{"compound": "InNHF", "space_group": "P21", "method": "HSE06+D3", "average volume per atom [Å^3/atom]": 11}
{"compound": "ordered Hf0.5Zr0.5OS", "space_group": "P21", "method": "DFT (r2SCAN)", "average volume per atom [Å^3/atom]": 15}